Relaxed structures from a DFT study of an adlayer of CO on Al/Cu-terminated θ-CuAl2(101)

They can include metastable forms and reference structures, such as a clean host or a free molecule. Learned potentials proposed many of the starting structures, and made any amorphous part.

A slab (Al48C27Cu24O27), relaxed in rev-vdW-DF2 with the first 30 atoms held:
126
Lattice="12.0884 0 0 -3.0221 11.6434 0 0 0 25" pbc="T T F"
Al 3.979 2.763 6
Al 10.023 2.763 6
Al 0.957 6.644 6
Al 7.001 6.644 6
Al -2.065 10.525 6
Al 3.979 10.525 6
Cu 0 1.254 6.348
Cu 6.044 1.254 6.348
Cu 3.022 5.135 6.348
Cu 9.066 5.135 6.348
Cu 0 9.016 6.348
Cu 6.044 9.016 6.348
Al 0.957 3.626 6.696
Al 7.001 3.626 6.696
Al 3.979 7.507 6.696
Al 10.023 7.507 6.696
Al 0.957 11.388 6.696
Al 7.001 11.388 6.696
Al 2.065 1.235 7.896
Al 8.11 1.235 7.896
Al -0.957 5.116 7.896
Al 5.088 5.116 7.896
Al 2.065 8.997 7.896
Al 8.11 8.997 7.896
Cu 3.022 3.607 8.244
Cu 9.066 3.607 8.244
Cu 0 7.488 8.244
Cu 6.044 7.488 8.244
Cu 3.022 11.369 8.244
Cu 9.066 11.369 8.244
Al 2.09 6.002 8.507
Al -1.005 9.819 8.539
Al 5.05 2.033 8.574
Al 11.025 2.116 8.597
Al 8.044 5.903 8.574
Al 5.046 9.859 8.57
Al 0.966 3.503 9.601
Al 6.951 3.549 9.741
Al 10.133 7.287 9.724
Al 3.982 7.487 9.681
Al 0.941 11.277 9.728
Al 6.902 11.454 9.7
Cu 3.017 1.955 10.156
Cu 0.152 5.809 10.214
Cu 5.944 5.848 10.217
Cu 8.861 9.888 10.173
Cu 8.958 2.162 10.334
Cu 2.993 9.79 10.26
Al 0.939 0.612 10.354
Al 7.351 7.941 10.363
Al 1.347 7.965 10.412
Al 7.102 0.385 10.469
Al 4.086 4.216 10.455
Al 10.134 4.526 10.623
Al -1.069 9.843 11.256
C 1.284 4.432 11.384
C 5.106 7.358 11.389
O 6.021 8.564 11.447
O 2.737 4.934 11.499
O 11.768 0.919 11.648
C 7.893 3.421 11.6
O 8.63 4.698 11.648
C -1.506 6.454 11.611
C 1.801 11.114 11.624
C 7.811 11.404 11.569
O 5.765 0.608 11.77
O 0.333 8.744 11.782
Cu 9.308 8.116 11.851
Cu 2.817 0.339 12.053
Cu 8.988 0.396 12.104
Al 4.69 2.019 12.143
Cu 5.959 4.004 12.096
Cu 3.266 8.051 12.13
Al 5.012 9.888 12.13
Al 10.806 2.378 12.264
Al 1.948 2.811 12.424
Cu -0.161 5.016 12.701
Al 8.277 9.961 12.844
Al 9.055 5.931 12.937
Al 5.534 6.169 12.889
Al 2.248 5.913 12.961
Al -0.553 7.579 12.995
Al 1.428 9.726 13.024
Al 7.864 2.882 13.511
C 7.674 0.818 13.569
C 0.331 2.374 13.734
C 3.914 8.953 13.721
C 2.457 0.54 13.862
C 6.429 9.927 13.889
C 7.164 6.81 13.992
C 9.721 2.123 14.137
C 2.543 4.032 14.104
C 6.286 4.086 14.127
C 4.806 1.804 14.164
C 1.23 7.802 14.234
C -0.497 9.349 14.226
C 4.008 6.161 14.277
O 7.161 0.136 14.392
C 10.073 7.103 14.496
C 8.743 4.587 14.56
C -0.308 4.987 14.557
C 8.895 10.825 14.68
O 0.334 2.188 14.896
O 3.939 8.978 14.896
O 2.344 0.607 15.009
O 6.204 10.092 15.031
C 1.848 10.599 14.951
O 7.186 7.232 15.092
O 10.057 1.768 15.213
O 5.832 4.313 15.203
O 4.74 1.915 15.303
O 2.627 3.792 15.25
O -0.845 9.615 15.317
O 3.943 6.336 15.432
O 1.545 7.562 15.354
O 9.766 7.414 15.576
O 8.823 4.69 15.729
O -0.238 4.952 15.698
O 8.771 10.962 15.799
O 1.791 10.663 16.083
C 7.483 2.238 16.492
O 7.392 2.028 17.601
O 3.185 1.078 18.141
C -0.13 7.775 18.095
C 2.108 0.723 18.178
O 0.15 8.845 18.347

A slab (Al48C27Cu24O27), relaxed in rev-vdW-DF2 with the first 30 atoms held:
126
Lattice="12.0884 0 0 -3.0221 11.6434 0 0 0 25" pbc="T T F"
Al 3.979 2.763 6
Al 10.023 2.763 6
Al 0.957 6.644 6
Al 7.001 6.644 6
Al -2.065 10.525 6
Al 3.979 10.525 6
Cu 0 1.254 6.348
Cu 6.044 1.254 6.348
Cu 3.022 5.135 6.348
Cu 9.066 5.135 6.348
Cu 0 9.016 6.348
Cu 6.044 9.016 6.348
Al 0.957 3.626 6.696
Al 7.001 3.626 6.696
Al 3.979 7.507 6.696
Al 10.023 7.507 6.696
Al 0.957 11.388 6.696
Al 7.001 11.388 6.696
Al 2.065 1.235 7.896
Al 8.11 1.235 7.896
Al -0.957 5.116 7.896
Al 5.088 5.116 7.896
Al 2.065 8.997 7.896
Al 8.11 8.997 7.896
Cu 3.022 3.607 8.244
Cu 9.066 3.607 8.244
Cu 0 7.488 8.244
Cu 6.044 7.488 8.244
Cu 3.022 11.369 8.244
Cu 9.066 11.369 8.244
Al 5.031 2.065 8.588
Al 11.107 2.063 8.607
Al 2.041 5.944 8.607
Al 8.053 5.946 8.587
Al -1.012 9.828 8.587
Al 5.063 9.825 8.607
Al 6.973 3.595 9.695
Al 9.994 7.476 9.694
Al 0.93 11.357 9.698
Al 0.971 3.574 9.807
Al 3.992 7.456 9.808
Al 7.016 11.336 9.809
Cu 9.007 2.007 10.239
Cu -0.061 5.888 10.238
Cu 2.962 9.77 10.238
Cu 2.973 2.031 10.322
Cu 5.995 5.912 10.32
Cu 9.017 9.793 10.32
Al 1.225 0.287 10.386
Al 7.242 0.293 10.37
Al 4.245 4.169 10.386
Al 10.263 4.174 10.373
Al 7.268 8.049 10.385
Al 1.196 8.056 10.371
C 8.006 3.414 11.45
C -1.061 7.296 11.449
C 1.965 11.176 11.452
O 5.911 0.719 11.561
O -0.081 0.8 11.578
C 2.098 3.46 11.611
O 8.931 4.598 11.564
O 2.939 4.683 11.578
C 5.124 7.339 11.609
O -0.135 8.478 11.563
O 5.962 8.564 11.577
C 8.147 11.219 11.612
Al 10.834 2.093 12.132
Al 1.765 5.977 12.128
Al 4.788 9.857 12.128
Cu 3.001 0.238 12.185
Cu 8.987 0.397 12.162
Al 4.823 2.042 12.177
Cu 6.021 4.123 12.183
Cu -0.077 4.276 12.162
Al 7.845 5.921 12.184
Cu 9.041 8.001 12.181
Cu 2.939 8.163 12.164
Al -1.221 9.803 12.176
Al 7.667 2.636 13.234
Al -1.401 6.518 13.233
Al 1.632 10.414 13.245
Al 1.484 2.732 13.346
Al 4.497 6.623 13.344
Al 7.524 10.501 13.349
C 5.112 4.7 13.846
C 8.127 8.574 13.844
C 2.101 0.811 13.852
C 8.663 1.004 13.994
C -0.474 1.97 14.008
C -0.412 4.882 13.993
C 2.537 5.857 14.007
C 2.606 8.766 13.996
C 5.561 9.738 14.006
C 4.875 1.507 14.176
C 7.886 5.376 14.182
C -1.2 9.259 14.171
C 5.593 0.051 14.552
C 8.594 3.91 14.556
C -0.495 7.802 14.557
O 1.935 0.443 14.964
O 4.947 4.33 14.957
O 7.955 8.197 14.952
O 8.892 0.84 15.148
O 4.29 1.983 15.121
O -0.184 4.716 15.147
O 7.304 5.851 15.128
O -1.792 9.744 15.107
O 11.461 2.003 15.186
O 2.383 5.892 15.184
O 2.831 8.596 15.15
O 5.407 9.77 15.184
C 1.904 3.26 15.411
C 4.915 7.144 15.413
C 7.935 11.02 15.417
O 3.198 11.544 15.549
O 9.223 3.756 15.551
O 0.131 7.65 15.556
O 2.093 3.248 16.524
O 5.106 7.129 16.525
O 8.125 11.006 16.529
C 0.676 10.309 16.657
C 6.696 2.561 16.803
C 9.71 6.418 16.822
O 0.458 10.294 17.77
O 6.443 2.484 17.906
O 9.465 6.328 17.926

A slab (Al48C27Cu24O27), relaxed in rev-vdW-DF2 with the first 30 atoms held:
126
Lattice="12.0884 0 0 -3.0221 11.6434 0 0 0 25" pbc="T T F"
Al 3.979 2.763 6
Al 10.023 2.763 6
Al 0.957 6.644 6
Al 7.001 6.644 6
Al -2.065 10.525 6
Al 3.979 10.525 6
Cu 0 1.254 6.348
Cu 6.044 1.254 6.348
Cu 3.022 5.135 6.348
Cu 9.066 5.135 6.348
Cu 0 9.016 6.348
Cu 6.044 9.016 6.348
Al 0.957 3.626 6.696
Al 7.001 3.626 6.696
Al 3.979 7.507 6.696
Al 10.023 7.507 6.696
Al 0.957 11.388 6.696
Al 7.001 11.388 6.696
Al 2.065 1.235 7.896
Al 8.11 1.235 7.896
Al -0.957 5.116 7.896
Al 5.088 5.116 7.896
Al 2.065 8.997 7.896
Al 8.11 8.997 7.896
Cu 3.022 3.607 8.244
Cu 9.066 3.607 8.244
Cu 0 7.488 8.244
Cu 6.044 7.488 8.244
Cu 3.022 11.369 8.244
Cu 9.066 11.369 8.244
Al 5.062 2.062 8.607
Al 11.076 2.066 8.588
Al 2.008 5.946 8.588
Al 8.085 5.944 8.607
Al -0.98 9.825 8.607
Al 5.032 9.827 8.587
Al 0.928 3.595 9.697
Al 3.95 7.476 9.695
Al 6.973 11.357 9.696
Al 7.014 3.574 9.805
Al 10.037 7.456 9.807
Al 0.971 11.337 9.81
Cu 2.962 2.007 10.239
Cu 5.983 5.889 10.238
Cu 9.007 9.77 10.238
Cu 9.016 2.031 10.322
Cu -0.051 5.912 10.322
Cu 2.973 9.793 10.32
Al 1.197 0.293 10.37
Al 7.269 0.286 10.385
Al 4.218 4.174 10.372
Al 10.287 4.169 10.387
Al 1.223 8.05 10.386
Al 7.241 8.056 10.372
C 4.983 7.298 11.449
C 8.008 11.177 11.449
C 1.962 3.412 11.452
O -0.134 0.718 11.56
O 5.964 0.803 11.576
C 8.136 3.459 11.61
O 2.887 4.597 11.564
O 8.981 4.681 11.579
C -0.923 7.341 11.611
O 5.909 8.48 11.563
O -0.083 8.564 11.578
C 2.108 11.219 11.611
Al 4.787 2.093 12.13
Al 7.809 5.977 12.13
Al -1.256 9.858 12.128
Cu 9.044 0.238 12.184
Cu 2.938 0.401 12.165
Al 10.867 2.041 12.177
Cu -0.025 4.122 12.184
Cu 5.969 4.274 12.159
Al 1.8 5.921 12.179
Cu 2.999 8.002 12.182
Cu 8.988 8.16 12.161
Al 4.822 9.803 12.181
Al 1.622 2.643 13.241
Al 4.645 6.517 13.232
Al 7.675 10.407 13.238
Al 7.526 2.728 13.345
Al -1.543 6.619 13.346
Al 1.478 10.507 13.347
C -0.931 4.695 13.849
C 2.086 8.58 13.843
C 8.139 0.806 13.851
C 2.613 1.006 13.997
C 5.567 1.97 14.007
C 5.635 4.881 13.991
C 8.585 5.857 14.007
C 8.655 8.765 13.993
C -0.483 9.739 14.006
C 10.909 1.501 14.174
C 1.839 5.382 14.177
C 4.855 9.257 14.177
C 11.623 0.043 14.553
C 2.55 3.923 14.556
C 5.566 7.795 14.554
O 7.97 0.435 14.961
O -1.1 4.325 14.959
O 1.917 8.206 14.953
O 10.321 1.979 15.116
O 5.864 4.714 15.145
O 1.253 5.86 15.121
O 8.881 8.597 15.148
O 4.268 9.734 15.12
O 2.841 0.84 15.152
O 5.411 2.003 15.185
O 8.432 5.888 15.185
O -0.635 9.774 15.184
C 7.947 3.257 15.408
C -1.125 7.142 15.413
C 1.889 11.022 15.42
O 3.181 3.772 15.551
O 6.193 7.643 15.551
O -2.863 11.535 15.552
O 8.132 3.243 16.522
O -0.937 7.131 16.525
O 2.083 11.008 16.532
C 0.658 2.554 16.75
C 6.712 10.306 16.734
C 3.671 6.433 16.784
O 6.485 10.26 17.844
O 0.418 2.505 17.857
O 3.428 6.366 17.889

A slab (Al48C27Cu24O27), relaxed in rev-vdW-DF2 with the first 30 atoms held:
126
Lattice="12.0884 0 0 -3.0221 11.6434 0 0 0 25" pbc="T T F"
Al 3.979 2.763 6
Al 10.023 2.763 6
Al 0.957 6.644 6
Al 7.001 6.644 6
Al -2.065 10.525 6
Al 3.979 10.525 6
Cu 0 1.254 6.348
Cu 6.044 1.254 6.348
Cu 3.022 5.135 6.348
Cu 9.066 5.135 6.348
Cu 0 9.016 6.348
Cu 6.044 9.016 6.348
Al 0.957 3.626 6.696
Al 7.001 3.626 6.696
Al 3.979 7.507 6.696
Al 10.023 7.507 6.696
Al 0.957 11.388 6.696
Al 7.001 11.388 6.696
Al 2.065 1.235 7.896
Al 8.11 1.235 7.896
Al -0.957 5.116 7.896
Al 5.088 5.116 7.896
Al 2.065 8.997 7.896
Al 8.11 8.997 7.896
Cu 3.022 3.607 8.244
Cu 9.066 3.607 8.244
Cu 0 7.488 8.244
Cu 6.044 7.488 8.244
Cu 3.022 11.369 8.244
Cu 9.066 11.369 8.244
Al 5.043 2.05 8.604
Al 11.089 2.073 8.581
Al 8.065 5.931 8.604
Al 2.023 5.955 8.581
Al -1.002 9.813 8.604
Al 5.045 9.836 8.581
Al 7.018 3.533 9.743
Al 0.962 3.577 9.683
Al 10.04 7.414 9.743
Al 3.984 7.458 9.683
Al 0.974 11.296 9.743
Al 7.006 11.339 9.682
Cu 2.939 1.982 10.237
Cu 9.016 2.049 10.222
Cu -0.05 5.93 10.222
Cu 5.961 5.863 10.237
Cu 8.983 9.744 10.237
Cu 2.972 9.812 10.222
Al 1.234 0.204 10.44
Al 7.235 0.305 10.414
Al 4.256 4.085 10.441
Al 10.258 4.186 10.414
Al 7.277 7.966 10.44
Al 1.191 8.066 10.414
O -0.135 0.779 11.527
C 1.957 3.499 11.538
O 2.887 4.661 11.528
C 4.979 7.38 11.538
O 5.909 8.542 11.528
C 8.002 11.261 11.537
O 5.919 0.693 11.632
C 8.055 3.316 11.58
O 8.942 4.574 11.632
C -1.012 7.197 11.58
O -0.125 8.455 11.631
C 2.01 11.078 11.58
Cu 9.159 0.374 11.96
Cu 0.092 4.255 11.961
Cu 3.114 8.136 11.961
Cu 3.072 0.144 12.071
Cu 6.095 4.025 12.072
Cu 9.116 7.906 12.071
Al 11 2.158 12.336
Al 1.933 6.039 12.337
Al 4.955 9.92 12.336
Al 4.906 1.868 12.555
Al 7.927 5.748 12.554
Al -1.139 9.63 12.553
Al 2.175 2.152 12.972
Al 5.197 6.033 12.972
Al 8.219 9.914 12.971
Al 8.042 2.66 13.478
Al -1.026 6.542 13.478
Al 1.995 10.423 13.478
C 9.105 0.8 13.826
C 0.037 4.681 13.827
C 3.058 8.562 13.828
C 0.305 1.651 13.925
C 3.327 5.532 13.925
C 6.348 9.413 13.925
C 6.094 3.115 14.02
C 9.112 6.999 14.015
C 0.045 10.882 14.014
C 9.951 2.969 14.316
C 0.884 6.851 14.316
C 3.907 10.731 14.315
C 5.098 0.74 14.417
C 8.122 4.621 14.418
C -0.945 8.503 14.416
O 9.534 0.277 14.807
O 0.466 4.16 14.809
O 3.487 8.041 14.81
O 0.162 1.159 14.986
C 2.659 2.587 14.973
O 5.538 3.473 15.021
O 3.184 5.04 14.986
C 5.681 6.467 14.974
O 8.556 7.356 15.018
O 6.206 8.921 14.986
C 8.703 10.348 14.972
O -0.51 11.238 15.017
O 10.304 2.977 15.427
O 1.236 6.858 15.427
O 4.259 10.739 15.425
O 4.99 0.966 15.565
O 8.013 4.848 15.565
O -1.055 8.73 15.563
O 2.691 2.441 16.097
O 5.712 6.322 16.098
O 8.734 10.203 16.096
C 7.723 1.994 16.584
C -1.367 5.906 16.579
C 1.649 9.792 16.579
O 7.629 1.821 17.699
O 10.584 5.78 17.696
O 1.502 9.675 17.695

A slab (Al48C30Cu24O30), relaxed in rev-vdW-DF2 with the first 30 atoms held:
132
Lattice="12.0884 0 0 -3.0221 11.6434 0 0 0 25" pbc="T T F"
Al 3.979 2.763 6
Al 10.023 2.763 6
Al 0.957 6.644 6
Al 7.001 6.644 6
Al -2.065 10.525 6
Al 3.979 10.525 6
Cu 0 1.254 6.348
Cu 6.044 1.254 6.348
Cu 3.022 5.135 6.348
Cu 9.066 5.135 6.348
Cu 0 9.016 6.348
Cu 6.044 9.016 6.348
Al 0.957 3.626 6.696
Al 7.001 3.626 6.696
Al 3.979 7.507 6.696
Al 10.023 7.507 6.696
Al 0.957 11.388 6.696
Al 7.001 11.388 6.696
Al 2.065 1.235 7.896
Al 8.11 1.235 7.896
Al -0.957 5.116 7.896
Al 5.088 5.116 7.896
Al 2.065 8.997 7.896
Al 8.11 8.997 7.896
Cu 3.022 3.607 8.244
Cu 9.066 3.607 8.244
Cu 0 7.488 8.244
Cu 6.044 7.488 8.244
Cu 3.022 11.369 8.244
Cu 9.066 11.369 8.244
Al 5.029 2.05 8.59
Al 11.072 2.073 8.577
Al 8.051 5.931 8.591
Al 2.007 5.955 8.577
Al -1.016 9.812 8.59
Al 5.029 9.835 8.578
Al 0.95 3.588 9.62
Al 3.974 7.468 9.625
Al 6.995 11.35 9.624
Al 7.01 3.532 9.722
Al 10.032 7.413 9.721
Al 0.966 11.293 9.719
Cu 2.954 9.782 10.25
Cu 2.955 1.957 10.3
Cu 8.997 2.021 10.251
Cu 5.976 5.838 10.301
Cu -0.069 5.903 10.25
Cu 8.998 9.719 10.302
Al 7.231 0.3 10.38
Al 10.251 4.182 10.381
Al 1.187 8.062 10.381
Al 1.257 0.154 10.487
Al 4.28 4.035 10.49
Al 7.302 7.916 10.49
C 1.924 3.454 11.425
C 4.948 7.335 11.432
C 7.969 11.217 11.43
O 5.907 0.764 11.534
C 8.075 3.396 11.544
O 8.928 4.645 11.536
C -0.991 7.279 11.543
O -0.137 8.528 11.535
C 2.032 11.157 11.541
O -0.122 0.718 11.603
O 2.898 4.597 11.601
O 5.922 8.479 11.604
Cu 9.109 0.109 11.972
Cu 0.043 3.989 11.969
Cu 3.065 7.87 11.972
Cu 3.129 0.132 12.147
Al 10.772 1.978 12.181
Cu 6.151 4.016 12.152
Al 1.707 5.859 12.182
Cu 9.173 7.895 12.151
Al 4.729 9.741 12.181
Al 4.923 1.932 12.544
Al -1.121 9.694 12.549
Al 7.949 5.813 12.552
Al 1.997 2.109 12.859
Al 5.026 5.994 12.87
Al 8.046 9.874 12.866
Al 8.128 2.757 13.431
Al -0.934 6.64 13.429
Al 2.086 10.519 13.427
C -0.787 4.61 13.647
C 8.279 0.728 13.651
C 2.236 8.489 13.651
C 3.488 2.722 14.137
C 6.408 3.533 14.215
C 6.508 6.61 14.157
C 9.433 7.413 14.215
C -2.558 10.489 14.151
C 0.362 11.296 14.206
C 5.574 0.785 14.347
C 11.086 1.54 14.271
C 2.02 5.416 14.272
C 5.038 9.302 14.272
C 8.597 4.666 14.351
C -0.468 8.55 14.35
C 0.816 1.899 14.56
C 3.843 5.779 14.57
C 6.862 9.661 14.564
O 8.26 0.088 14.66
O -0.807 3.97 14.656
O 2.216 7.849 14.661
O 10.59 1.11 15.243
O 1.525 4.982 15.243
O 4.543 8.875 15.245
O 3.607 2.794 15.294
O 5.953 3.772 15.268
O 6.633 6.681 15.313
O 8.978 7.65 15.268
O -2.435 10.564 15.307
O -0.091 11.535 15.26
O 5.667 1.036 15.487
O 8.695 4.916 15.491
O -0.37 8.8 15.49
O 1.088 1.957 15.696
O 4.11 5.823 15.708
O 7.131 9.711 15.701
C 8.292 2.266 16.567
C -0.76 6.136 16.551
C 2.237 10.032 16.563
O -0.675 5.827 17.637
O 8.415 1.997 17.659
O 2.317 9.753 17.657
C 4.98 3.326 18.317
C 9.266 8.645 18.256
O 1.353 0.219 18.406
C 2.48 0.328 18.351
O 3.903 3.677 18.369
O 8.183 8.73 18.582

A slab (Al48C30Cu24O30), relaxed in rev-vdW-DF2 with the first 30 atoms held:
132
Lattice="12.0884 0 0 -3.0221 11.6434 0 0 0 25" pbc="T T F"
Al 3.979 2.763 6
Al 10.023 2.763 6
Al 0.957 6.644 6
Al 7.001 6.644 6
Al -2.065 10.525 6
Al 3.979 10.525 6
Cu 0 1.254 6.348
Cu 6.044 1.254 6.348
Cu 3.022 5.135 6.348
Cu 9.066 5.135 6.348
Cu 0 9.016 6.348
Cu 6.044 9.016 6.348
Al 0.957 3.626 6.696
Al 7.001 3.626 6.696
Al 3.979 7.507 6.696
Al 10.023 7.507 6.696
Al 0.957 11.388 6.696
Al 7.001 11.388 6.696
Al 2.065 1.235 7.896
Al 8.11 1.235 7.896
Al -0.957 5.116 7.896
Al 5.088 5.116 7.896
Al 2.065 8.997 7.896
Al 8.11 8.997 7.896
Cu 3.022 3.607 8.244
Cu 9.066 3.607 8.244
Cu 0 7.488 8.244
Cu 6.044 7.488 8.244
Cu 3.022 11.369 8.244
Cu 9.066 11.369 8.244
Al 11.05 2.039 8.59
Al 5.004 2.078 8.579
Al 1.983 5.92 8.59
Al 8.026 5.96 8.58
Al -1.041 9.839 8.579
Al 5.006 9.801 8.589
Al 6.941 3.598 9.593
Al 9.963 7.479 9.593
Al 0.896 11.359 9.591
Al 0.917 3.554 9.654
Al 3.939 7.435 9.652
Al 6.962 11.316 9.653
Cu 2.946 2.024 10.322
Cu 8.95 1.967 10.27
Cu -0.117 5.847 10.272
Cu 5.968 5.906 10.324
Cu 2.906 9.728 10.269
Cu 8.99 9.785 10.325
Al 7.29 0.16 10.428
Al 10.309 4.043 10.43
Al 1.242 7.924 10.429
Al 1.227 0.255 10.495
Al 4.249 4.138 10.495
Al 7.273 8.018 10.498
C 7.95 3.525 11.326
C -1.117 7.405 11.327
C 1.909 11.286 11.322
O 5.881 0.802 11.411
O 8.902 4.684 11.417
O -0.165 8.562 11.42
O -0.193 0.799 11.547
C 1.862 3.523 11.454
O 2.828 4.678 11.548
C 4.883 7.407 11.451
O 5.851 8.562 11.547
C 7.905 11.287 11.453
Cu 9.055 0.165 12.241
Cu 3.114 0.308 12.199
Cu -0.011 4.044 12.24
Cu 6.135 4.192 12.207
Cu 3.011 7.927 12.239
Cu 9.159 8.072 12.212
Al 4.949 2.05 12.375
Al 10.831 1.957 12.437
Al 1.764 5.839 12.435
Al 7.97 5.931 12.383
Al 4.787 9.72 12.438
Al -1.093 9.811 12.386
Al 7.945 2.233 12.8
Al -1.125 6.111 12.801
Al 1.898 9.996 12.798
Al 2.182 2.386 13.004
Al 5.2 6.27 13.003
Al 8.23 10.152 13.002
C 3.518 0.412 14.045
C 6.19 1.655 14.028
C 9.212 5.534 14.039
C 0.146 9.418 14.043
C 8.613 0.035 14.059
C 3.805 3.119 14.109
C -0.455 3.919 14.057
C 6.542 4.286 14.056
C 6.828 6.997 14.106
C 2.566 7.801 14.055
C 9.562 8.167 14.063
C -2.238 10.879 14.117
C 11.148 1.128 14.311
C 2.082 5.011 14.309
C 5.105 8.89 14.309
C 8.811 2.828 14.472
C -0.253 6.711 14.467
C 2.771 10.587 14.466
C 7.484 9.982 14.844
C 1.445 2.219 14.852
C 4.466 6.098 14.852
O 8.38 0.07 15.199
O 3.571 0.489 15.206
O 6.181 1.66 15.205
O 4.114 3.213 15.236
O -0.684 3.95 15.197
O 6.587 4.363 15.217
O 9.205 5.545 15.216
O 7.133 7.095 15.234
O 2.34 7.831 15.196
O 9.609 8.244 15.223
O 0.142 9.434 15.219
O -1.933 10.973 15.245
O 10.995 1.147 15.462
O 1.929 5.029 15.46
O 4.952 8.905 15.46
O 8.939 2.821 15.611
O -0.124 6.705 15.606
O 2.899 10.583 15.606
O 1.403 2.184 15.992
O 4.428 6.06 15.993
O 7.445 9.94 15.985
C 5.404 2.561 18.225
O 6.537 2.593 18.224
C 7.634 6.125 18.158
O 8.593 6.727 18.218
O 0.726 10.834 18.229
C -0.323 11.262 18.204
